Calculations on a 2D form of gallium monosulfide (+0.5% uniaxial strain in its plane, at right angles to a shortest lattice vector) with HSE06@PBE yield a conduction band minimum below the vacuum level of 3.60 eV.
With DFT (PBE), we obtain for a sheet of WTe2 (+2% biaxial strain in its plane) a conduction band minimum below the vacuum level of 3.38 eV.
With revPBE, we obtain for a 2D form of tungsten(IV) sulfide (+1% biaxial strain in its plane) a conduction band minimum below the vacuum level of 4.04 eV.
Calculations on a 2D form of HfZrS₂Se₂ (+1.5% biaxial strain in its plane) with DFT (PBE) yield a conduction band minimum below the vacuum level of 5.12 eV.
Calculations on a 2D form of GeSb₂SeTe₃ with DFT (PBE) (remark: doubtful) yield a conduction band minimum below the vacuum level of 5.13 eV.
Calculations on a 2D form of tin(II) oxide (+2.4% uniaxial strain in its plane, at right angles to a shortest lattice vector, other dimensions held) with DFT (PBEsol) yield a conduction band minimum below the vacuum level of 2.52 eV.
Calculations on a sheet of Mo2S3Se (-2.4% biaxial strain in its plane) with DFT (PBEsol) (remark: doubtful) yield a conduction band minimum below the vacuum level of 4.19 eV.
Calculations on a sheet of PbO (+1.5% biaxial strain in its plane) with WC yield a conduction band minimum below the vacuum level of 2.14 eV.
Calculations on a 2D form of Mn₂AsPS₆ (+3% biaxial strain in its plane) with SCAN (remark: doubtful) yield a conduction band minimum below the vacuum level of 5.74 eV.
With DFT (LDA), we obtain for a sheet of Bi2AsSb3Se4Te5 (+2.4% uniaxial strain along a shortest lattice vector, other dimensions held) (remark: doubtful) a conduction band minimum below the vacuum level of 4.86 eV.
With BLYP, we obtain for a 2D form of PtSSe (+1.5% biaxial strain in its plane) a conduction band minimum below the vacuum level of 4.26 eV.
Calculations on a 2D form of SnGeSb₄Se₈ with DFT (PBEsol) yield a conduction band minimum below the vacuum level of 4.88 eV.
With DFT (LDA), we obtain for a 2D form of Zr₂SnPtSe₈ (+0.8% uniaxial strain along a shortest lattice vector) a conduction band minimum below the vacuum level of 5.37 eV.
With DFT (PBE), we obtain for a 2D form of InGaS₂ (remark: doubtful) a conduction band minimum below the vacuum level of 4.68 eV.
Calculations on a 2D form of Ga₄Se₃Te₃ with revTPSS (remark: doubtful) yield a conduction band minimum below the vacuum level of 4.39 eV.
With DFT (PBE), we obtain for a 2D form of GST-124 (remark: doubtful) a conduction band minimum below the vacuum level of 4.83 eV.